First-principles data

Compound	Symmetry	Functional	Result
Sr2GeO4	P21/m	r²SCAN shifted to the HSE06 gap	long-wavelength refractive index 1.74; high-frequency dielectric constant 3.03; index of refraction n for 589 nm light 1.76; zero-frequency electronic birefringence Δn(0) 0.047; birefringence (λ = 589 nm) 0.049; Abbe coefficient 49
Hf2Co2Zn3	C2/m	DFT (r2SCAN)	worst-axis ρ0λ 29.1 ×10⁻¹⁶ Ω m²
Y3Pd2Au	Cmmm	DFT (r2SCAN)	worst-axis ρ0λ 11.3 ×10⁻¹⁶ Ω m²
Y2MgCoO6	P21/c	r²SCAN+U	C44 124 GPa; C55 85.5 GPa; C66 45.4 GPa; C15 9.0 GPa; C25 -5.9 GPa; C35 -14.2 GPa
AgPbF4	I4/mcm	DFT (r2SCAN)	θCW -21 K
Cs3Pb2PaS6	C2/m	r²SCAN+rVV10	electron density-of-states effective mass 12 m₀; effective density of states at the conduction band edge at 300 K 1e+21 per cm³; energy difference between the first and second conduction bands 0.10 eV; mh* 0.99 m₀; effective hole mass for density of states calculations 2.2 m₀; effective density of states for holes at T = 300 K 8.4e+19 per cm³
Cs3SbTe4	I-43m	r²SCAN+rVV10	atomic volume 46.5 Å^3/atom
NbFeNiRu	Pmmm	DFT (r2SCAN)	ħω_p (intraband, unscreened) 4.92 eV; smallest eigenvalue of the unscreened plasma frequency tensor 4.66 eV; ħω of the lowest plasmon 14.83 eV; fraction of incident sunlight absorbed by an opaque specimen 37 %; visible light transmittance of a 10 nm film 9 %; hyperbolic bandwidth 0.00 eV